rhombohedral RbTmO2(0001) on a cubic ZrOS(100) substrate by r2SCAN+rVV10 -> work of separation 0.50 J/m², shortest distance across 2.70 Å, interface dipole -1.96 eV